Calculated properties

Q: What does PBEsol give for a bismuth-for-tellurium substitution (site 2 of 3) in Cd5ZnSe3Te3 (space group P3m1) (substituted fraction x = 1/9) (remark: doubtful)?
A: The net spin moment of the cell is 0.367 μB and the largest spin moment on one atom is 0.060 μB.

Q: What does r2SCAN+D3(BJ) give for the (110) surface of Y2V2O7 (space group C2/m) (10.7 Å film)?
A: The ionization energy is 3.25 eV.

Q: What does HSE06 give for LuScC3N6 (space group R3)?
A: The volume is 14.5 Å³/atom.

Q: What does MACE-MPA-0 (machine-learned potential) give for the (001) surface of MgRuO4 (space group P2/c) (10.1 Å film)?
A: The surface energy is 0.73 J/m2.

Task: estimate the LDA result for a (010) slab of RuSnSe (ca. 9 Å thick, in the ordered crystal's own setting, outermost Se sites occupied by S).
Answer: density of states within about 0.2 eV of the Fermi level 0.604 states/eV per atom

Task: estimate the PBEsol result for Np2Se5 (space group P42/nmc).
Answer: density of states within about 0.4 eV of the Fermi level 1.780 states/eV per atom, spin polarisation near the Fermi level 91.84 % and largest spin moment on one atom 3.197 μB

Task: estimate the HSE06 result for the (10-11) surface of Mg6PtAg2 (space group P-3m1) (14.7 Å film) (remark: doubtful: it includes the strain energy of another functional's geometry).
Answer: surface energy 0.80 J/m2

Task: estimate the PBEsol result for O substituting for N in Ti4SiN2 (space group Cmcm) (1 in 12).
Answer: substitution energy -1.32 eV